Computed values

Fe5Sb4 (iron antimonide) in #87 by r²SCAN -> magnetization M 1.35 Bohr magnetons per atom
BiAs3O6 in #7 by HSE -> magnetization M 0.00 Bohr magnetons per atom
Tl2CdTe4 in I-4 by r2SCAN+rVV10 -> magnetization M 0.00 Bohr magnetons per atom
tetragonal AuCsI3 perovskite by r2SCAN+rVV10 -> magnetization M 0.00 Bohr magnetons per atom